| Crystal | Space group | Theory | Bulk modulus [GPa] |
|---|---|---|---|
| TiWO5 | Pmn21 | MACE-MPA-0 (machine-learned potential) | 147 |